We ran GGA-PBEsol on NbMoN$_{2}$ in P6$_{3}$/mmc and found that its electronic density of states near the Fermi level (within about 0.4 eV) is 0.286 states/eV per atom.